Computed values

Crystal  Space group  Case  Functional  Remark  Vacuum work function [eV]
calcium arsenide CaAs  P$\bar{6}$2m  (10$\bar{1}$0) surface plane, 4.5 Å film  BEEF-vdW  -  3.14
VPtSe₃Te  -  I_{Se} (site 3 of 3) in a sheet, with 16.7% iodine  DFT-HSE06  doubtful: this k-mesh is coarse for a metal  4.77
Hf$_{3}$RhCo$_{2}$Al$_{3}$ intermetallic  P$\bar{6}$2m  (10$\bar{1}$0) surface plane, 17.8 Å film  DFT (LDA)  -  4.17
calcium gold silver nitride Ca$_{4}$AuAgN$_{2}$  Amm2  (010) surface plane, 5.3 Å film  DFT (LDA)  -  2.49
Ba$_{2}$AuCu intermetallic  -  slab cut parallel to the (11$\bar{2}$0) plane, about 9 Å thick, with Hg for the outermost Au  DFT-HSE06  -  2.62
cesium tantalum bromide Cs$_{2}$TaBr$_{6}$  P$\bar{3}$m1  (0001) surface plane, 18.8 Å film  DFT-r2SCAN  -  3.43
RhZn$_{8}$ intermetallic  I4/mmm  (100) surface plane, 8.2 Å film  DFT-PBEsol  -  3.97
Mg$_{3}$ZnIn intermetallic  C2/m  (110) surface plane, 8.1 Å film  DFT (LDA)  -  3.69
titanium zirconium molybdenum telluride Ti$_{2}$ZrMoTe$_{8}$  P2/m  2D slab, 2 layers  r2SCAN+rVV10  not the ground state  5.06
Sc$_{2}$Co$_{2}$Zn intermetallic  Immm  (100) surface plane, 9.8 Å film  MGGAC  -  3.96
Nb3MoCN2  Immm  (100) surface, 4.4 Å film  DFT-HSE06  doubtful  3.13
strontium silver gallium silicide SrAg$_{2}$GaSi  I4mm  (100) surface plane, 8.9 Å film  vdW-DF2  -  3.38
SrFe2NAs  Cmcm  (100) surface, 5.8 Å film  HSE12s  doubtful: this k-mesh is coarse for a metal  3.31
tungsten titanium vanadium carbide WTi$_{2}$VC$_{4}$  R3m  (11$\bar{2}$0) surface plane, 7.5 Å film  DFT-PBEsol  -  4.17
Sn$_{3}$S$_{4}$Se$_{2}$  -  As$_{\mathrm{Se}}$ in a sheet, 25% As  rSCAN  doubtful  6.44
Ca$_{2}$LaZn$_{3}$ intermetallic  P4/mmm  (110) surface plane, 10.2 Å film  WC  -  1.92
W4Mo4Cr  Fmmm  (010) surface, 14.0 Å film  vdW-DF-C09  -  4.00
barium indium germanide BaIn$_{4}$Ge$_{2}$  P4$_{2}$/mnm  (001) surface plane, 8.9 Å film  DFT-HSE06  -  3.74
Y$_{2}$Sc$_{2}$CSn$_{2}$  I4/mmm  (100) surface plane, 11.2 Å film  DFT-HSE06  -  3.47
yttrium zinc germanide Y$_{2}$Zn$_{6}$Ge$_{3}$  P$\bar{6}$2m  (10$\bar{1}$0) surface plane, 19.4 Å film  SG4  -  3.67
Hf4C2SiGe  P-6m2  (11-20) surface, 4.9 Å film  HSE03  -  3.28
iridium palladium germanide IrPdGe  P4/nmm  (100) surface plane, 7.7 Å film  DFT-r2SCAN  -  4.92
iron nickel telluride FeNiTe  P$\bar{3}$m1  2D slab, 2 layers  HSE06+D3(BJ)  doubtful  4.56
AuAg$_{3}$ intermetallic  Cmcm  (001) surface plane, 9.4 Å film  DFT-PBEsol  -  4.64